DFT results

As measured, SrZrO3 (cubic perovskite, Pm-3m) at ambient pressure has a = 4.154 Å and a density of 5.48 g/cm³ (pycnometry).
Q: What does GGA-PBE give for SrZrO3 (Pm-3m) (at 12 GPa)?
A: The length of lattice vector a is 4.079 Å, the crystallographic density D_x is 5.550 g/cm3, the mean distance to the closest neighbouring atom is 2.208 Å and the avg. NN distance at the Zr site (6 neighbors) is 2.039 Å.

Q: What does LDA give for Na2Mg3Te4 (P-43m)?
A: The length of lattice vector a is 6.603 Å, the crystallographic density D_x is 3.630 g/cm3 and the mean distance to the closest neighbouring atom is 2.838 Å.

Task: estimate the GGA-PBE result for ordered Sc0.25In0.5Ga0.25N (Cmmm).
Answer: length of lattice vector a 6.447 Å, b-axis lattice constant 12.91 Å, c-axis length 4.595 Å, crystallographic density D_x 6.954 g/cm3, mean distance to the closest neighbouring atom 2.231 Å and minimum first-shell distance around N 2.146 Å

Q: What does GGA-PBE give for ordered Ga0.5Al0.5P (P3m1) (at 0.5 GPa)?
A: The length of lattice vector a is 3.873 Å, the c-axis length is 6.373 Å, the crystallographic density D_x is 3.182 g/cm3 and the mean distance to the closest neighbouring atom is 2.375 Å.